Simulation summary

crystal; space group; method; remark; result
Ta3Ru; P4/mmm; OFR2; -; "average DOS within approximately ±0.2 eV of the Fermi level 0.415 states/eV per atom; Fermi velocity averaged over the Fermi surface 5.747 10⁵ m/s"
HfNbVN3; Cm; DFT-r2SCAN; -; "average DOS within approximately ±0.2 eV of the Fermi level 0.565 states/eV per atom; Drude plasma energy ħω_p averaged over directions 2.981 eV; direction-averaged ρλ 15.03 10⁻¹⁶ Ω m²"
TiVC; P21/m; DFT-PBEsol; -; "average DOS within approximately ±0.2 eV of the Fermi level 0.767 states/eV per atom; Drude plasma energy ħω_p averaged over directions 3.465 eV; direction-averaged ρλ 11.22 10⁻¹⁶ Ω m²"
MnIn; P6/mmm; DFT-PBEsol; -; "average DOS within approximately ±0.2 eV of the Fermi level 1.046 states/eV per atom; spin polarisation in the vicinity of the Fermi level -51.24 %; max. atomic spin moment ms 2.851 Bohr magnetons"
VS2; R-3m; rVV10+SOC; "not the ground state; doubtful"; average DOS within approximately ±0.2 eV of the Fermi level 0.801 states/eV per atom
NiAs-type VS; -; DFT-r2SCAN; -; "average DOS within approximately ±0.2 eV of the Fermi level 0.759 states/eV per atom; Fermi velocity averaged over the Fermi surface 3.566 10⁵ m/s"
CaCuP; P63/mmc; DFT (LDA); -; average DOS within approximately ±0.2 eV of the Fermi level 0.151 states/eV per atom
TaVNbRu; P4mm; mBEEF; -; "average DOS within approximately ±0.2 eV of the Fermi level 0.657 states/eV per atom; Fermi velocity averaged over the Fermi surface 4.300 10⁵ m/s"